First-principles data

1. Al1 As6 Ga6 P1 in R3m, No. 160, neutral gallium-site vacancy (VGa) (site 3 of 6), 42-atom simulation cell, with respect to the elemental phases: HSE06 (remark: doubtful: it includes the strain energy of another functional's geometry) defect formation enthalpy ΔH$_f$ 4.3 eV